Task: estimate the r²SCAN+U result for orthorhombic AlFeMg14O16 (Pmmm, orthorhombic).
Answer: m_h* (∥ a) 2.1 m₀